1. Ti₂TcAl (001) [Pmma, no. 51]: DFT-r2SCAN electron work function 4.50 eV
2. rutile NbO₂ (100): DFT-r2SCAN electron work function 4.93 eV
3. LaTi3TaN5 [Pmmn], (106) surface: DFT-PBEsol electron work function 3.03 eV
4. TiPt₂ (013) [Immm, no. 71]: DFT-r2SCAN electron work function 4.83 eV
5. CuHg (001) [P4/nmm, no. 129]: DFT-r2SCAN electron work function 4.31 eV
6. Mg2CuIn8 [P4/mmm], (112) surface: DFT-r2SCAN electron work function 3.94 eV
7. Au2InBi2 [P63/mmc], (11-20) surface: r2SCAN+rVV10 electron work function 4.26 eV
8. Ti2Mo4CoAl [R-3m], (10-17) surface: DFT-r2SCAN electron work function 3.98 eV
9. Ni8Al2Si [I4/mmm], (114) surface, no spin: DFT-r2SCAN electron work function 4.83 eV
10. GeNb2Te4 [P2/m], (001) surface: r2SCAN+rVV10 electron work function 4.69 eV
11. Ba₄Pt₂Se (0001) [R3̄m, no. 166]: r2SCAN+rVV10 electron work function 2.84 eV
12. Ni₃Al₂Si₃ (112̄0) [R3̄m, no. 166], ISPIN = 1: DFT-r2SCAN electron work function 4.89 eV
13. CaRh₃Si₂ (121) [Imma, no. 74]: DFT-r2SCAN electron work function 4.29 eV
14. KNi2P4 [I4/mmm], (110) surface, no spin: DFT-PBEsol electron work function 3.42 eV
15. SmPd₂Pb (331) [Fm3̄m, no. 225]: DFT-r2SCAN electron work function 3.78 eV
16. RaPdSi (100) [P2₁/c, no. 14]: DFT-r2SCAN electron work function 1.82 eV
17. ScMo₃ (211) [Fm3̄m, no. 225]: DFT-r2SCAN electron work function 3.56 eV
18. Mn10Zn2C5 [C2/m], (203) surface: DFT-r2SCAN electron work function 4.28 eV
19. TbFeAl₂ (010) [Cmcm, no. 63]: DFT-r2SCAN electron work function 2.83 eV
20. VIr4Zn3 [Pmmn], (010) surface: DFT-r2SCAN electron work function 5.04 eV
21. TaNbC₂ (101̄2) [P6₃/mmc, no. 194]: DFT-r2SCAN electron work function 4.17 eV
22. Mo₂Tc₂C₃ (0001) [P6₃/mmc, no. 194]: DFT-r2SCAN electron work function 4.34 eV
23. Sc₆Nb₃C₈ (21̄1̄1) [P3̄1m, no. 162]: DFT-r2SCAN electron work function 2.71 eV
24. CuAu-I-type MnPt (102): DFT-r2SCAN electron work function 4.11 eV